{"compound": "Ga4NP3", "space_group": "P3m1", "system": "(11-20) surface, 5.5 Å film", "method": "DFT-HSE06", "calculated minimum direct band gap [eV]": 2.018}
{"compound": "rhombohedral CuGeAsS", "space_group": "R3m", "system": "(11-20)-oriented surface, 9.6 Å slab", "method": "HSE12s", "calculated minimum direct band gap [eV]": 1.084}
{"compound": "trigonal RbMgSbBr6", "space_group": "P312", "system": "(11-20)-oriented surface, 7.1 Å slab", "method": "HSEsol", "calculated minimum direct band gap [eV]": 4.176}
{"compound": "monoclinic RhSbO4", "space_group": "P2_1/c", "method": "DFT-HSE06", "calculated minimum direct band gap [eV]": 2.597}